Computed values

| Compound | Space group | Case | Functional | Remark | Result |
|---|---|---|---|---|---|
| 4H-silicon carbide | P6₃mc | hydrogen at an interstitial site adjacent to vanadium replacing silicon, 4H polytype, charge 0, spin 1, on the quasi-cubic site of Si, about Cs symmetry, nucleus: C with 3 Si at 1.84 to 1.85 Å and 1 V at 2.00 Å, 2.0 Å from the atom with the most spin | DD-PBE0 on HSE06 geometries | - | ¹³C Fermi contact term a -10.2 MHz; dipolar ¹³C hyperfine coupling constant T (A∥ = a_iso + 2T) 1.42 MHz; Voronoi spin population of the atom 0.003 electrons |
| C | Fd-3m | Li on C's site, charge +1, spin 1, about C3v symmetry, nucleus: C with 4 C at 1.52 to 1.56 Å and 1 Li at 2.06 Å, 1.52 Å from the atom with the most spin, mean of 3 alike | DFT-HSE06 | may be spin-contaminated | ¹³C Fermi contact term a -7.15 MHz; dipolar ¹³C hyperfine coupling constant T (A∥ = a_iso + 2T) 1.35 MHz; Voronoi spin population of the atom 0.007 electrons; s-orbital spin population in the atom's PAW sphere -0.002 electrons; p-orbital spin population in the atom's PAW sphere -0.003 electrons |